Computed values

Formula	Space group	System	Functional	Remark	Result	experiment
Bi2GeS4	R-3m	vacant sulfur site (Va(S))	a hydrogen-like model (on r2SCAN+rVV10's band mass)	a hydrogen-like estimate	depth of the deepest anion vacancy level from the nearest band edge (HSE06) 0.00 eV; HSE06 donor ionization energy 0.00 eV	-
lead lanthanum oxide Pb4La2O7	C2/m	-	HSE06 hybrid DFT	-	calculated E_g 2.84 eV	-
calcium nickel sulfide Ca16NiS15	Im-3m	-	HSE06 hybrid DFT	-	calculated E_g 2.40 eV	-
Co5Ga4Ge	C2/m	-	r2SCAN meta-GGA	-	maximum local magnetic moment 0.84 Bohr magnetons; saturation magnetisation μ_0M_s 0.00 T; absolute spin polarisation at the Fermi level 0.00 %; lowest energy among non-FM spin configurations, referenced to FM -14 meV per magnetic atom	-
intermetallic CoRhGa2	Fm-3m	-	GGA-PBEsol	-	shear modulus G 65 GPa; Young's modulus 177 GPa	-
TiWC2	P63/mmc	interstitial H	r2SCAN meta-GGA	-	total magnetic moment of the cell with one extra H atom relative to the pristine cell 0.00 Bohr magnetons	-
hafnium tantalum molybdenum carbide Hf2TaMoC4	R-3m	-	r2SCAN meta-GGA	-	heat of formation -0.78 eV/atom	-
molybdenum arsenide Mo13As2	I4/mmm	-	r2SCAN meta-GGA	-	shear modulus G 108 GPa; Young's modulus 268 GPa	-
Sb2Te3	P21/c	-	r2SCAN+rVV10	-	K_0 18 GPa	Sb2Te3 (R-3m): bulk modulus 44.8 GPa (single crystal)
CaY7Ag2GeSi6As3 (31-1) surface	Cm	-	r2SCAN meta-GGA	-	surface energy per unit area 1.06 J m-2	-
PdAl2O4H	P63/mmc	-	r2SCAN meta-GGA	-	heat of formation -2.34 eV/atom	-
BaIn2SiSe2S4	P31	-	HSE06+D3	-	calculated E_g^dir 3.02 eV; calculated energy gap including spin-orbit interaction 3.00 eV; density 4.51 g/cm³; energy above the convex hull of competing phases 21 meV per atom	-
Ge15Si2	F-43m	-	HSE06 hybrid DFT	-	calculated E_g^dir 1.47 eV; calculated energy gap including spin-orbit interaction 1.46 eV; density 4.33 g/cm³; energy above the convex hull of competing phases 37 meV per atom	-
tetragonal yttrium oxyfluoride	-	-	r2SCAN meta-GGA	-	shear modulus G 57 GPa; Young's modulus 150 GPa	-
D0a Cu3Al	-	-	RPBE	-	energy of adsorption of CO (GGA-RPBE) -0.53 eV	-
intermetallic BaPt4Cu (11-21) surface	P-6m2	-	r2SCAN meta-GGA	-	surface energy per unit area 1.44 J m-2	-